First-principles data

## SrCo₂P₂ in I4/mmm
DFT-r2SCAN results
magnetic moment per atom: 0.19 μ_B/atom

## FeB₄ (iron tetraboride) in Pnnm, (010) slab, film 7.9 angstroms in thickness
WC results
magnetic moment per atom: 0.05 μ_B/atom

## RuNi2Cu2 in C2/m, (001) surface, 8.1 Å film
DFT-PBEsol results
magnetic moment per atom: 0.32 μ_B/atom

## Ni (nickel)
AM05 results
magnetic moment per atom: 0.60 μ_B/atom
experimental value: saturation moment per atom 0.62 μB (ground state)